{"formula": "CH₃ on clean Ru(0001)", "case": "coverage 0.99 per nm², intact", "xc": "vdW-DF2", "shortest C-Ru bond length between adsorbate and surface [Å]": 2.42}